Compound  Space group  System  Method  Remark  Substitution energy E_sub [eV]
CaAl2O4  P21/m  point defect H_O (site 3 of 4), site fraction 1/16  GGA-PBEsol  -  7.26
akimotoite (MgSiO3)  R-3  point defect C_O, site fraction 1/42  HSE  -  9.40
hexagonal WSi2  P6222  Fe substituting for W, 1 in 9  r²SCAN+rVV10  -  1.19
La2Ni4AgGe3  C222  point defect Ga_Ge (4-fold site), site fraction 1/9  r²SCAN  -  0.32
CsRb2Ag3Bi2  R-3m  Zn substituting for Ag, 1 in 12  SevenNet-l3i5+D3(BJ) (machine-learned potential)  -  -0.09
Mg3Au  P63cm  In substituting for Au, 1 in 6  BLYP  doubtful: it includes the strain energy of another functional's geometry  1.76
CsRb2IrO4  I-4m2  S substituting for O, 1 in 16  r²SCAN+rVV10  -  2.00
Zr2Sn  P63/mmc  point defect Hf_Zr (11-fold site), site fraction 1/24  LDA  doubtful: it includes the strain energy of another functional's geometry  0.29